Within HSEsol, cubic RuCuP in F4̄3m, #216 (on the lattice of RuPdP) is found to have a mean density of states in a window of roughly ±0.2 eV centred on EF of 0.414 states/eV per atom and a ⟨vF⟩ of 7.489 10⁵ m/s.

Within DFT-PBEsol, tetragonal Mo₂PtRh in P4/mmm, #123 (remark: without LO-TO splitting) is found to have a highest Γ-point phonon frequency of 211 cm-1.

ScInAu2O6 in P2/m was studied in DFT-r2SCAN (remark: doubtful), where its ε(0) equals 15.0.

Within DFT-r2SCAN, rock-salt BaO in Fm-3m (+1% biaxial strain in the (110) plane, other dimensions held) is found to have a calculated band-gap energy of 2.42 eV. When unstrained BaO (rocksalt, Fm-3m) is measured, the band gap is 4.0 eV.

monoclinic CuNbO₃ in C2/m, #12 (+3% biaxial strain in the (100) plane) was studied in DFT-PBEsol, where its E_strain equals 6.923 meV/atom and its mean in-plane stress (negative in compression) equals 2.711 GPa.

Within DFT (LDA), AlPOTe2Se in P1 is found to have a reciprocal of the direction-averaged inverse hole effective mass of 1.158 m_0.

Within DFT-r2SCAN, rhombohedral Mg₂HgZn₂Te₅ in R3m, #160 (at 1 GPa) (remark: without LO-TO splitting) is found to have a highest Γ-point phonon frequency of 292 cm-1.

tetragonal Mo₂Co₂PtNi in P4/mmm, #123 was studied in DFT-HSE06 (remark: without LO-TO splitting), where its highest Γ-point phonon frequency equals 312 cm-1.

Within DFT-HSE06, GaAlIn2PAs3 in Pmm2 is found to have a crystallographic density Dx of 4.857 g/cm3, a mean nearest-neighbour (NN) spacing of 2.478 Å, an a of 4.117 Å, a cell parameter along the b axis of 8.260 Å, a lattice constant c of 5.852 Å and an Al–neighbour distance averaged over the 4 closest atoms of 2.471 Å.

Within DFT-HSE06, Ga4AlAs3N2 in C2 (at 16 GPa) (remark: without LO-TO splitting) is found to have a highest Γ-point phonon frequency of 719 cm-1.

rhombohedral In₄P₃Sb in R3m, #160 was studied in DFT-PBEsol, where its compression modulus equals 58 GPa.

Within MACE-MPA-0 (machine-learned potential), RhCuAl2 in P63mc is found to have a lowest q = 0 optical phonon frequency ν_opt (minus sign if imaginary) of 71.91 cm-1.

hexagonal lead(II) oxide in P6₃/mmc, #194 (on the lattice of BaO) was studied in DFT-PBEsol, where its lowest q = 0 optical phonon frequency ν_opt (minus sign if imaginary) equals -202.4 cm-1.

Zn6Te5O in Pm was studied in DFT-r2SCAN (remark: without LO-TO splitting), where its highest Γ-point phonon frequency equals 458 cm-1.

orthorhombic TiGeSi₂O₈ in Immm, #71 (+1.6% biaxial strain in the (001) plane, other dimensions held) was studied in HSE06+BSE, where its binding energy of the lowest Q = 0 exciton equals 0.619 eV and its n at 589 nm including e–h interaction equals 2.113.

Within PET-OMAD-S (machine-learned potential), orthorhombic iridium diboride in Pmmn, #59 is found to have an enthalpy of formation of -0.15 eV atom⁻¹.

monoclinic Rb₂VBr₄I₂ in C2/m, #12 was studied in DFT-r2SCAN, where its atomic volume equals 35.5 Å³/atom.

tetragonal Ti₃C₂N in I4/mmm, #139 (on the lattice of Zr3C2N) was studied in DFT-HSE06, where its calculated band-gap energy equals 0.00 eV.

monoclinic In₂Ga₂S₃Te in Cm, #8 was studied in SevenNet-0+D3(BJ) (machine-learned potential), where its Voigt–Reuss–Hill shear modulus equals 13.61 GPa, its Young's modulus (Voigt–Reuss–Hill average) equals 35.54 GPa, its maximum phonon frequency at Γ (simulation cell) equals 302.2 cm-1 and its ν (Hill average) equals 0.306.

Al2LaCu in F-43m was studied in LAK, where its atomic volume equals 20.6 Å³/atom.

Within DFT-HSE06, orthorhombic Cs₄CuAu₂Ag in Pmm2, #25 is found to have an enthalpy of formation of -0.05 eV atom⁻¹.

tetragonal AlGaTe₅ in I4̄, #82 was studied in DFT-r2SCAN, where its crystallographic density Dx equals 5.279 g/cm3, its mean nearest-neighbour (NN) spacing equals 2.706 Å, its a equals 8.175 Å, its lattice constant c equals 6.917 Å, its Ga–neighbour distance averaged over the 4 closest atoms equals 2.650 Å and its Al–neighbour distance averaged over the 4 closest atoms equals 2.650 Å.

rhombohedral Hf₂CAs in R3m, #160 was studied in mBEEF, where its calculated band-gap energy equals 0.00 eV.

Within HISS, TiCuAg in P63/mmc is found to have a mean density of states in a window of roughly ±0.4 eV centred on EF of 0.566 states/eV per atom, a maximum phonon frequency at Γ (simulation cell) of 224.9 cm-1 and a mixing energy relative to TiCu₂ and TiAg₂ in the P6/mmm structure of 19.35 meV/atom.